DFT results

When PtSc<sub>3</sub>C (Imma) is calculated with r2SCAN, the DOS(E<sub>F</sub>) is 0.92 per eV per atom.
We ran r2SCAN+rVV10 on Cs2Zn3GeAs4 (C222) and found that its DOS(E<sub>F</sub>) is 0.080 per eV per atom.
We ran r2SCAN on LiYbAs (Pnma) and found that its DOS(E<sub>F</sub>) is 0.19 per eV per atom.
We ran r2SCAN on Sc<sub>6</sub>AuO<sub>12</sub> (R-3) and found that its DOS(E<sub>F</sub>) is 0.38 per eV per atom.